Cu(100) + 7.9 I/nm² (adsorbed on the bare surface), removal of one surface atom as Cu(g), 1.01 nm² supercell; RPBE//r2SCAN+rVV10 (remark: not checked against measurements; a rebuilt layer, which a real surface needn't reach; an upper bound); lowest removal energy found among the sites, with any ligands supplied by the surface 2.91 eV
Mo(110) + 1.2 Cl/nm² (adsorbed on the bare surface), removal of one surface atom as Mo(g), 0.84 nm² supercell; RPBE//r2SCAN+rVV10 (remark: not checked against measurements; an upper bound); lowest removal energy found among the sites, with any ligands supplied by the surface 6.74 eV
H-terminated Si(111) surface, one H atop each top Si atom, after I substitution of 5.2 H nm⁻², removal of one surface atom as SiI4(g), 1.15 nm² supercell; RPBE//r2SCAN+rVV10 (remark: not checked against measurements; an upper bound); lowest removal energy found among the sites, with any ligands supplied by the surface 4.57 eV
Al(110) + 8.9 Cl/nm² (adsorbed on the bare surface), removal of one surface atom as AlCl3(g), 0.90 nm² supercell; RPBE//r2SCAN+rVV10 (remark: not checked against measurements; a rebuilt layer, which a real surface needn't reach; an upper bound); lowest removal energy found among the sites, with any ligands supplied by the surface 0.20 eV
H adsorbed on clean NiAl(110), coverage 17.3 nm⁻², removal of one surface atom as Ni(g), 0.92 nm² supercell; rev-vdW-DF2//r2SCAN+rVV10 (remark: not checked against measurements; an upper bound); lowest removal energy found among the sites, with any ligands supplied by the surface 5.53 eV
Ag(111) + 1.2 I/nm² (adsorbed on the bare surface), removal of one surface atom as Ag(g), 0.86 nm² supercell; RPBE//r2SCAN+rVV10 (remark: not checked against measurements; an upper bound); lowest removal energy found among the sites, with any ligands supplied by the surface 2.25 eV
initially bare Si0.5Ge0.5(100), with buckled dimers (p(2×2)), after adsorbing 9.8 Br per nm², removal of one surface atom as SiBr4(g), 1.23 nm² supercell; HSE06//r2SCAN+rVV10 (remark: not checked against measurements; a rebuilt layer, which a real surface needn't reach; an upper bound; one random arrangement of the alloy); lowest removal energy found among the sites, with any ligands supplied by the surface -0.32 eV
rearranged model of F-containing a-SiO2 with HF adsorbed at an areal density of 4.1 nm⁻², removal of one surface atom as H2O(g), 1.45 nm² supercell; r2SCAN+rVV10 (remark: not checked against measurements; a rebuilt layer, which a real surface needn't reach; an upper bound; one patch of a glass that a learned potential made); lowest removal energy found among the sites, with any ligands supplied by the surface 0.72 eV
clean RuAl(110), removal of one surface atom as Ru(g), 1.00 nm² supercell; RPBE//r2SCAN+rVV10 (remark: not checked against measurements; an upper bound; r2SCAN+rVV10's magnetism here may be an artefact); lowest removal energy found among the sites, with any ligands supplied by the surface 6.73 eV
GaN(0001), with NH2 on three in four of the top Ga atoms and NH3 on the rest, after replacing 5.7 NH2 per nm² by F, removal of one surface atom as GaF3(g), 1.05 nm² cell; r2SCAN+rVV10 (remark: not checked against measurements; an upper bound; the polar slab has an unscreened field); lowest removal energy found among the sites, with any ligands supplied by the surface 8.25 eV
Cl adsorbed on clean TiN(100), coverage 8.4 nm⁻², removal of one surface atom as TiCl(g), 0.71 nm² supercell; rev-vdW-DF2//r2SCAN+rVV10 (remark: not checked against measurements; an upper bound); lowest removal energy found among the sites, with any ligands supplied by the surface 7.50 eV
reconstructed fluorinated monoclinic ZrO2(-111) surface bearing F, after replacement of 1.5 O atoms per nm² with 2 F each, removal of one surface atom as ZrF4(g), 1.33 nm² supercell; HSE06//r2SCAN+rVV10 (remark: not checked against measurements; a rebuilt layer, which a real surface needn't reach; an upper bound); lowest removal energy found among the sites, with any ligands supplied by the surface 1.58 eV